DFT results

LaPtSi2(010) surface [Cmcm], terminated by a half-occupied layer of La, with Si beneath | r²SCAN | E_vac − E_F 2.40 eV
BiCaO6SrY(010) surface [P-1], O-terminated, with O and Ca beneath, from the bulk band edges | r²SCAN | ionisation energy 6.55 eV
Ca3InMg(110) surface [Cmcm], Ca-terminated, with Mg, Ca and In beneath | r²SCAN | E_vac − E_F 3.02 eV
m-HfO2, substitutional sodium on the hafnium site | r²SCAN with HSE06 band edges | trap level E_t − E_v (2-/3-) 1.64 eV | trap depth E_c − E_t (2-/3-) 4.05 eV